{"compound": "hydroxylated m-ZrO2(-111) slab with 4.5 bridge-bonded OH per nm² of surface", "system": "surface Zr atom (bonded to 6 O, and to O of the adsorbate; 1.2 Å below the adsorbate-free surface's top heavy atom) beside intact adsorbed SiMe3(OMe), adsorbate coverage of 0.75 per nm²", "method": "r2SCAN ΔSCF on r2SCAN+rVV10 geometries", "remark": "its lab check passed, but had no case like this; its calibration, in a metal, may not carry over; a bond of the surface opens; less sure for a transition metal in a compound", "core-level Zr 3d5/2 binding energy (from the vacuum level of the adsorbate-free surface, calibrated to one measured line) [eV]": 186.45}
{"compound": "Ge(100)-(2×1), with one OH and one H on each dimer, and every OH on the same side of the row", "system": "Zr atom (in C6H18N3Zr; bonded to 3 N, and to O of the surface) of the adsorbed product of the step O-H* + Zr(NMe2)4 → O-Zr(NMe2)3* + HNMe2, coverage 0.78 per nm²", "method": "PBEsol ΔSCF on r2SCAN+rVV10 geometries", "remark": "its lab check passed, but had no case like this; its calibration, in a metal, may not carry over; the product may have lower forms; less sure for a transition metal in a compound", "core-level Zr 3d5/2 binding energy (from the vacuum level of the adsorbate-free surface, calibrated to one measured line) [eV]": 184.77}
{"compound": "(0001)-oriented α-Al2O3 with its surface hydroxylated to 15.3 bridging OH per nm²", "system": "Zr atom (in C7H11NZr; bonded to N and 5 C, and to 3 O of the surface) of the adsorbed product of the step O-H* + O-Zr(C5H5)(NMe2)2* → (O)2Zr(C5H5)(NMe2)* + HNMe2 (earlier: ZrCp(NMe2)3 binds at O-H and loses NMe2 as HNMe2), adsorbate coverage of 0.73 per nm²", "method": "PBEsol ΔSCF on r2SCAN+rVV10 geometries", "remark": "its lab check passed, but had no case like this; its calibration, in a metal, may not carry over; the product may have lower forms; less sure for a transition metal in a compound", "core-level Zr 3d5/2 binding energy (from the vacuum level of the adsorbate-free surface, calibrated to one measured line) [eV]": 185.15}
{"compound": "a-InGaZnO4 (6.9 OH/nm²)", "system": "Zr atom (in C4H13N2OZr; bonded to O and 2 N, and to 2 O of the surface) of the adsorbed product of the step O-Zr(NMe2)3* + H2O → O-Zr(NMe2)2(OH)* + HNMe2 (earlier: Zr(NMe2)4 binds at O-H and loses NMe2 as HNMe2), adsorbate coverage of 0.86 per nm²", "method": "PBEsol ΔSCF on r2SCAN+rVV10 geometries", "remark": "its lab check passed, but had no case like this; one small patch, and a learned potential made the glass; the surface is metastable, as it has a lower form; its calibration, in a metal, may not carry over; the product may have lower forms; less sure for a transition metal in a compound", "core-level Zr 3d5/2 binding energy (from the vacuum level of the adsorbate-free surface, calibrated to one measured line) [eV]": 185.55}
{"compound": "bare Cu(100)", "system": "Zr atom (bonded to 4 Cl, and to 5 Cu of the surface) of intact adsorbed ZrCl4, coverage 0.99 per nm²", "method": "PBEsol ΔSCF on r2SCAN+rVV10 geometries", "remark": "its lab check passed, but had no case like this; its calibration, in a metal, may not carry over; less sure for a transition metal in a compound", "core-level Zr 3d5/2 binding energy (from the Fermi level, calibrated to one measured line) [eV]": 180.36}
{"compound": "bare 2×2 adatom–rest-atom reconstructed (111) face of Si", "system": "Zr atom (in Cl3Zr; bonded to 3 Cl, and to 2 Si of the surface) of reacted ZrCl4 (split into Cl3Zr (on Si) and Cl (on Si)), adsorbate coverage of 0.65 per nm²", "method": "PBEsol ΔSCF on r2SCAN+rVV10 geometries", "remark": "its lab check passed, but had no case like this; the real surface's full reconstruction is left out; its calibration, in a metal, may not carry over; other products may be lower; less sure, as electrons probably drifted into a level that the hole pulls down; less sure for a transition metal in a compound", "core-level Zr 3d5/2 binding energy (from the vacuum level of the adsorbate-free surface, calibrated to one measured line) [eV]": 185.44}
{"compound": "hydroxylated hexagonal La2O3(0001), with 10.0 OH per nm²", "system": "Zr atom (in C6H18N3Zr; bonded to 3 N, and to 3 O of the surface) of the adsorbed product of the step O-H* + Zr(NMe2)4 → O-Zr(NMe2)3* + HNMe2, coverage 0.83 per nm²", "method": "HSE06 ΔSCF on r2SCAN+rVV10 geometries", "remark": "its lab check passed, but had no case like this; one of several forms of this termination; the surface is metastable, as it has a lower form; its calibration, in a metal, may not carry over; the product may have lower forms; a little less sure, as it converged slowly; less sure for a transition metal in a compound", "core-level Zr 3d5/2 binding energy (from the vacuum level of the adsorbate-free surface, calibrated to one measured line) [eV]": 183.94}
{"compound": "bare Co(0001) slab", "system": "Zr atom (bonded to 4 Cl, and to 3 Co of the surface) of intact adsorbed ZrCl4, adsorbate coverage of 1.19 per nm²", "method": "RPBE ΔSCF on r2SCAN+rVV10 geometries", "remark": "its lab check passed, but had no case like this; its calibration, in a metal, may not carry over; about the mean of a spin-split line; less sure for a transition metal in a compound", "core-level Zr 3d5/2 binding energy (from the Fermi level, calibrated to one measured line) [eV]": 180.11}
{"compound": "α-cristobalite SiO2(101) slab terminated by 2.4 Me3SiO and 2.4 OH groups per nm² of surface", "system": "Zr atom (in a molecule with no bond to the surface; bonded to 3 N and 5 C) of intact adsorbed ZrCp(NMe2)3, adsorbate coverage of 0.61 per nm²", "method": "HSE06 ΔSCF on r2SCAN+rVV10 geometries", "remark": "its lab check passed, but had no case like this; one of several forms of this termination; its calibration, in a metal, may not carry over; less sure for a transition metal in a compound", "core-level Zr 3d5/2 binding energy (from the vacuum level of the adsorbate-free surface, calibrated to one measured line) [eV]": 184.67}
{"compound": "fluorinated wurtzite ZnO(10-10), with 11.9 F per nm²", "system": "Zr atom (in Cl3Zr; bonded to 3 Cl, and to 2 F and O of the surface) of reacted ZrCl4 (split into Cl3F2Zr (with F2 from the slab, on O and Zn) and Cl (on Zn)), coverage 0.75 per nm²", "method": "PBEsol ΔSCF on r2SCAN+rVV10 geometries", "remark": "its lab check passed, but had no case like this; the surface is metastable, as it has a lower form; its calibration, in a metal, may not carry over; other products may be lower; less sure, as electrons probably drifted into a level that the hole pulls down; less sure for a transition metal in a compound", "core-level Zr 3d5/2 binding energy (from the vacuum level of the adsorbate-free surface, calibrated to one measured line) [eV]": 188.91}